Within TASK on r2SCAN geometries, InAs (space group F-43m) doped with 2.8×10²⁰ cm⁻³ S occupying 1.56% of the As sublattice (neutral dopants in a periodic supercell, lattice constants fixed at the undoped r2SCAN+rVV10 values, without SOC) (remark: the same calculation in HSE06 missed its lab check) is found to have a rise of the absorption edge (undoped host with as many electrons in rigid bands) of 1.230 eV, an optical effective mass (undoped host with as many electrons in rigid bands) of 0.255 m_e and a unscreened plasma energy (undoped host with as many electrons in rigid bands) of 1.23 eV. Within rev-vdW-DF2 on r2SCAN+rVV10 geometries, the reaction Al-O + HBr → Al-Br + H-O of one molecule with one Al-O bond in glassy Al₂O₃ (one typical bond, r = 1.74 Å, θ(Al–O–Al) = 114°/116° to it, nearest neighbors of attacked Al: 4 O, of leaving O: 3 Al) (remark: barely checked against measurements; a learned potential made the glass; other bonds change too; probably about 0.2 eV too low, to judge by coupled cluster on molecules; the search is unsure in glasses with a metal; the highest of 2 saddles; the attacked bond doesn't fully break; a higher saddle may lie on the way; the search may have missed a lower form) is found to have a transition-state energy (relative to the free gas and the empty glass) of 2.90 eV. H2O adsorbed on a full inhibitor layer of trichloro(propyl)silane (bound by Si(nPr)Cl3 → SiC3H7Cl2* + Cl*; 2.0 per nm²) on bare (111) face of copper (slab cell with a surface area of 1.48 nm²) was studied in transition-state theory on r2SCAN+rVV10 (remark: this method missed its lab check on layers' densities and losses; includes a rearrangement of the surface), where its log10 of the rate constant of molecular desorption in s⁻¹ (150 °C) equals 12.6. the reaction Ru(chd)(CO)3* → Ru(cyclo[CH2CHCHCHCHCH])(CO)3* + H* on Ru(0001) precovered with 7.5 H per nm² (1.59 nm² cell, chd: 1,3-cyclohexadiene) was studied in r2SCAN+rVV10//rev-vdW-DF2 (remark: the same calculation in rev-vdW-DF2 missed its lab check on clean surfaces' barriers), where its activation barrier from the adsorbed reactant equals 0.63 eV, its energy of the transition state relative to the gas-phase reactant equals -3.52 eV and its energy of the transition state less that on the clean surface, both relative to the gas equals 0.35 eV. Within RPBE//rev-vdW-DF2, the surface reaction AlBr_ad → Al_ad + Br_ad on the Al termination of Al₃Ta(110) (remark: the surface itself rearranges; the saddle is mainly another motion than the bond's breaking) is found to have an activation barrier from the adsorbed reactant of 0.01 eV. Within ωB97X-D3(BJ), gaseous Ir(CO)2(NO)⁻ (doublet, anion of: dicarbonyl(nitrosyl)iridium) is found to have a Hirshfeld charge on the Ir atom of -0.16 e, a Hirshfeld charge on each carbonyl ligand of -0.22 e, a Hirshfeld charge on the nitrosyl ligand of -0.39 e, a Hirshfeld spin population on the Ir atom of -0.08, a Hirshfeld spin population on each carbonyl ligand of 0.13 and a Hirshfeld spin population on the nitrosyl ligand of 0.82. Within DFT-r2SCAN, an O atom (bonded to 1 In, 1 Ga and 1 Zn at 1.85 to 2.07 Å) in amorphous InGaZnO₄ generated with a cooling rate of 270 K/ps (pristine structure from quench run 3) (remark: such values missed their lab check; a learned potential made the glass) is found to have a quadrupole coupling C_Q of ¹⁷O of 4.75 MHz and a field-gradient asymmetry η of 0.58. Within CCSD(T)//ωB97X-D3(BJ), the gas-phase dissociative ionization e⁻ + SiMe(OMe) → SiMe⁺ + OCH3 + 2 e⁻ (remark: not checked against measurements) is found to have a thermochemical threshold energy at 0 K of 11.77 eV.